* ε-TaN (P-62m), (10-10) facet, t_film = 10.5 Å: optB88-vdW (remark: doubtful: it includes the strain energy of another functional's geometry) E_surf 3.67 J/m2
* Mg1 O2 Pb1 (P4/nmm), (100) facet, t_film = 9.6 Å: DFT (PBE) E_surf 0.51 J/m2
* Ba1 S1 Se1 (Cc), (010) facet, t_film = 9.8 Å: DFT (PBE) E_surf 0.50 J/m2
* C1 Ge2 Pb2 Sn1 (I-4m2), (100) facet, t_film = 8.3 Å: DFT (PBE) (remark: doubtful: it includes the strain energy of another functional's geometry) E_surf 0.49 J/m2